Computed values

aqueous oxidation of the Si-Ge bond of SiH-Ge at a corner of a ten-atom cage cut from silicon and capped with H, as on a (111) face, with Si elsewhere (a cluster model of SiGe) by HO2⁻, with 3 extra water molecules treated explicitly, 1 mol L⁻¹ etchant, oxidation via a multistep mechanism by ωB97M-V/C-PCM//B3LYP-D4 (remark: this method missed its lab check; the change with temperature is unreliable; ωB97M-V's barriers for Ge and SiGe are far above those from measured etch rates) -> log10 of the Eyring rate per bond in s⁻¹ (80 °C, 1 mol/L of etchant) 3.7
Hf-N bond-breaking reaction in wet etching of an oxidized hafnium nitride surface (modeled as the cluster Hf(OH)3-NHHf(OH)3) by aqueous OH⁻, with 3 extra water molecules treated explicitly, 1 mol L⁻¹ etchant, via hydrolysis by r²SCAN-D4/SMD//B3LYP-D4 (remark: this method missed its lab check; the change with temperature is unreliable; the metal has fewer neighbors than in many solids, so may react far more easily than its film; the metal may hold too few waters; ωB97M-V's barriers on metals are below measured ones; forms with a further bridge, which can be much lower, were left out) -> log10 of the Eyring rate per bond in s⁻¹ (80 °C, 1 mol/L of etchant) 6.7
Ge-H cleavage reaction between F⁻(aq) and the GeH2(SiH3)-H cluster model of SiGe, extra explicit H2O: 3, etchant: 1 mol/L, pathway: direct, no adduct by PBE0-D3(BJ)/SMD//B3LYP-D4 (remark: this method missed its lab check; the change with temperature is unreliable; ωB97M-V's barriers for Ge and SiGe are far above those from measured etch rates) -> log10 of the Eyring rate per bond in s⁻¹ (80 °C, 1 mol/L of etchant) -14.7
Zr–O bond cleavage in Zr(OH)3-OZr(OH)3 (a cluster model of ZrO2) by H2SO4 in aqueous solution, 3 more waters included explicitly, 1 mol dm⁻³ etchant with its components already associated, metal first takes up the new ligand by ωB97M-V/C-PCM//B3LYP-D4 (remark: this method missed its lab check; the change with temperature is unreliable; the metal has fewer neighbors than in many solids, so may react far more easily than its film; the metal may hold too few waters; ωB97M-V's barriers on metals are below measured ones; forms with a further bridge, which can be much lower, were left out) -> log10 of the Eyring rate per bond in s⁻¹ (80 °C, 1 mol/L of preassociated etchant) 1.3, log10 of the Eyring rate per bond in s⁻¹ (160 °C, 1 mol/L of preassociated etchant) 3.3